DFT results

α-cristobalite SiO2(101) with 4.9 single silanols per nm², C atom (in C16H36MgN4; bonded to 3 H and C; C-C 1.52 Å; one of 8 alike) of reacted bis(N,N'-diisopropylacetamidinato)magnesium (turned into C16H36MgN4 (with H2 from the slab, on O)), coverage 0.61 per nm²
functional: PBEsol ΔSCF on r2SCAN+rVV10 geometries
remark: its lab check passed, but had no case like this; other products may be lower
C 1s BE (vs. E_vac of the adsorbate-free surface, one-point calibration to experiment): 290.49 eV

Mo(110) slab with a p(2×1) array of O adatoms in threefold-coordinated hollows (½ monolayer), C atom (in C8H10O2Ru; bonded to 3 C and Ru; one of 2 alike) of reacted tricarbonyl(2,3-dimethylbutadiene)ruthenium (split into C8H10O2Ru (on Mo and O) and CO (on Mo)), adsorption density 0.89 nm⁻²
functional: r2SCAN ΔSCF on r2SCAN+rVV10 geometries
remark: its lab check passed, but had no case like this; other products may be lower
C 1s core-electron binding energy (CEBE) from EF on a scale anchored to one measured line: 284.86 eV

uncovered (110) face of tungsten, C atom (bonded to H and 2 C, and to 2 W of the surface; one of 2 alike) of intact adsorbed thiophene, adsorption density 0.88 nm⁻²
functional: r2SCAN ΔSCF on r2SCAN+rVV10 geometries
remark: its lab check passed, but had no case like this; at best metastable, as a reacted form is lower
C 1s core-electron binding energy (CEBE) from EF on a scale anchored to one measured line: 284.39 eV

bare RuAl(110), C atom (bonded to 3 H and Si; one of 3 alike) of intact adsorbed SiMe3(OMe), coverage 1.00 per nm²
functional: RPBE ΔSCF on r2SCAN+rVV10 geometries
remark: its lab check passed, but had no case like this; at best metastable, as a reacted form is lower; the hole is probably overscreened in this small cell; a charge-transfer final state, so the main line may lie higher
C 1s core-electron binding energy (CEBE) from EF on a scale anchored to one measured line: 285.21 eV

bare Ru(0001), C atom (in C9H10O3Ru; bonded to O, and to 3 Ru of the surface) of reacted tricarbonyl(2,3-dimethylbutadiene)ruthenium (split into C8H10O2Ru (on Ru) and CO (on Ru)), coverage 0.99 per nm²
functional: r2SCAN ΔSCF on r2SCAN+rVV10 geometries
remark: its lab check passed, but had no case like this; other products may be lower
C 1s core-electron binding energy (CEBE) from EF on a scale anchored to one measured line: 284.79 eV

bare, unpassivated (100) TiN, C atom (bonded to H and 2 C, and to Ti of the surface; one of 2 alike) of intact adsorbed thiophene, adsorption density 0.86 nm⁻²
functional: PBEsol ΔSCF on r2SCAN+rVV10 geometries
remark: its lab check passed, but had no case like this
C 1s core-electron binding energy (CEBE) from EF on a scale anchored to one measured line: 284.58 eV

aminated m-HfO2(001) surface with bridging NH2 and bridging OH coverages of 3.8 and 3.8 nm⁻², respectively, C atom (in C5H7O2; bonded to O and 2 C; one of 2 alike) of reacted acetylacetone (enol) (split into C5H7O2 (on Hf) and H (on N)), adsorption density 0.95 nm⁻²
functional: r2SCAN ΔSCF on r2SCAN+rVV10 geometries
remark: its lab check passed, but had no case like this; the surface is metastable, as it has a lower form; other products may be lower; less sure, as electrons probably drifted into a level that the hole pulls down
C 1s BE (vs. E_vac of the adsorbate-free surface, one-point calibration to experiment): 291.88 eV

hydroxylated (0001) surface of α-Al2O3 with a bridging OH density of 15.3 nm⁻², C atom (in C13H17HfO; bonded to 3 H and C; C-C 1.49 Å) of the adsorbed product of the step O-H* + Hf(MeCp)2Me(OMe) → O-Hf(MeCp)2(OMe)* + CH4, adsorption density 0.73 nm⁻²
functional: r2SCAN ΔSCF on r2SCAN+rVV10 geometries
remark: its lab check passed, but had no case like this; the product may have lower forms
C 1s BE (vs. E_vac of the adsorbate-free surface, one-point calibration to experiment): 288.52 eV

bare Cu(111), C atom (bonded to H, 2 C and Hf; one of 10 alike) of intact adsorbed HfCp2Cl2, coverage 1.14 per nm²
functional: RPBE ΔSCF on r2SCAN+rVV10 geometries
remark: its lab check passed, but had no case like this
C 1s core-electron binding energy (CEBE) from EF on a scale anchored to one measured line: 284.82 eV

bare Si(100) slab with p(2×2) dimer buckling, C atom (bonded to H and 2 C) of intact adsorbed hexafluoroacetylacetone (enol), adsorption density 0.85 nm⁻²
functional: r2SCAN ΔSCF on r2SCAN+rVV10 geometries
remark: its lab check passed, but had no case like this; less sure, as electrons probably drifted into a level that the hole pulls down
C 1s BE (vs. E_vac of the adsorbate-free surface, one-point calibration to experiment): 289.71 eV

gaseous carbon tetrachloride (CCl4), C atom (bonded to 4 Cl), isolated molecule
functional: RPBE ΔSCF on r2SCAN+rVV10 geometries
C 1s XPS binding energy on the vacuum scale with single-line experimental calibration: 296.38 eV
C 1s binding energy shift relative to C bonded to 4 H in gas-phase CH4: 5.54 eV

bare, unpassivated (100) MgO, C atom (bonded to 3 H and In; one of 3 alike) of intact adsorbed InMe3, adsorption density 0.71 nm⁻²
functional: HSE06 ΔSCF on r2SCAN+rVV10 geometries
remark: its lab check passed, but had no case like this
C 1s BE (vs. E_vac of the adsorbate-free surface, one-point calibration to experiment): 288.00 eV

bare cubic TaN(100), distorted, C atom (in C3H9Si; bonded to 3 H and Si; one of 3 alike) of reacted SiHMe3 (split into C3H9Si (on N) and H (on Ta)), coverage 0.65 per nm²
functional: PBEsol ΔSCF on r2SCAN+rVV10 geometries
remark: its lab check passed, but had no case like this; the thin slab distorts; the surface is metastable, as it has a lower form; the slab is probably too thin, so it may be 0.4 eV off; other products may be lower
C 1s core-electron binding energy (CEBE) from EF on a scale anchored to one measured line: 284.90 eV

gaseous chloromethane (CH3Cl), C atom (bonded to 3 H and Cl), isolated, in vacuum
functional: HSE06 ΔSCF on r2SCAN+rVV10 geometries
C 1s XPS binding energy on the vacuum scale with single-line experimental calibration: 292.55 eV
C 1s binding energy shift relative to C bonded to 4 H in gas-phase CH4: 1.71 eV

gaseous (tert-butyl)tris(dimethylamido)tin (Sn(tBu)(NMe2)3), C atom (bonded to 3 C and Sn), isolated, in vacuum
functional: HSE06 ΔSCF on r2SCAN+rVV10 geometries
C 1s XPS binding energy on the vacuum scale with single-line experimental calibration: 290.12 eV
C 1s binding energy shift relative to C bonded to 4 H in gas-phase CH4: -0.72 eV

am-InGaZnO4 with a surface OH concentration of 6.9 per nm², C atom (in C2H6Al; bonded to 3 H and Al; one of 2 alike) of reacted AlMe3 (split into C2H6Al (on O) and CH3 (on Ga)), adsorption density 0.86 nm⁻²
functional: r2SCAN ΔSCF on r2SCAN+rVV10 geometries
remark: its lab check passed, but had no case like this; one small patch, and a learned potential made the glass; the surface is metastable, as it has a lower form; other products may be lower
C 1s BE (vs. E_vac of the adsorbate-free surface, one-point calibration to experiment): 288.19 eV